Computed values

Compound; Space group; Case; Functional; Result
ordered Ga0.75Al0.25N; Pm; -; r2SCAN; bulk elastic modulus 201 GPa
CoRhSb2; P-3m1; 121Sb Mössbauer effect; r2SCAN; "Sb isomer shift relative to InSb 1.20 mm/s; Sb quadrupole coupling constant -3.87 mm/s; electric field gradient Vzz at Sb 8.82 ×10²¹ V/m²; EFG asymmetry (Sb) 0.02"
AgCuZnSnTe4; I-4; -; r2SCAN+rVV10; volume per atom 29.8 Å3/atom
LaMgGa; Pnma; -; r2SCAN; "reflectivity (450 nm) 59 %; reflectivity (550 nm) 58 %; reflectivity (633 nm) 55 %; reflectivity (650 nm) 55 %"
NiRh2InC; P4/mmm; -; r2SCAN; worst-axis ρ0λ 14.9 ×10⁻¹⁶ Ω m²
Pd4AuAs; C2/m; -; r2SCAN; "interband imaginary permittivity ε″ at 3 eV 11; interband imaginary permittivity ε″ at 5 eV 6.6"
Hg2AsCl2; C2/m; -; r2SCAN+rVV10; "E_hull 0.0 meV per atom; E_coh per atom 2.03 eV/atom; density ρ 7.16 g/cm^3; formation energy per atom including spin-orbit coupling -0.600 eV/atom"
Y6AsP3Se2; C2/m; -; r2SCAN; "interband imaginary permittivity ε″ at 0.5 eV 4.8; interband imaginary permittivity ε″ at 0.75 eV 1.3; interband imaginary permittivity ε″ at 1 eV 0.77; interband imaginary permittivity ε″ at 1.25 eV 0.97; interband imaginary permittivity ε″ at 1.5 eV 0.95; interband imaginary permittivity ε″ at 2 eV 3.3"